{"formula": "tetragonal TiVMo₂O₁₀", "sg": "P4", "xc": "DFT (PBEsol)", "largest spin moment on one atom [μB]": 0.765}
{"formula": "stannite Cu₂CdSnTe₄", "case": "tantalum incorporated on the copper sublattice, 1 in 8", "xc": "HSE06 hybrid DFT", "remark": "doubtful: it includes the strain energy of another functional's geometry", "substitution energy [eV]": 2.96}
{"formula": "B2 CoAl", "sg": "Pm-3m", "case": "rhodium incorporated on the cobalt sublattice, 1 in 16", "xc": "HSE06 hybrid DFT", "density of states within about 0.4 eV of the Fermi level [states/eV per atom]": 0.200}
{"formula": "trigonal Hf₉Zr₁₃Ta₂N₂₄", "sg": "P31m", "case": "middle pair", "xc": "r²SCAN+SOC", "remark": "doubtful: it includes the strain energy of another functional's geometry", "interaction energy of the pair (negative for attraction) [eV]": -0.038}